DFT results

DFT (r2SCAN) gives BaSr4Ca4 (I4/mmm) a calculated E_gap of 0.00 eV.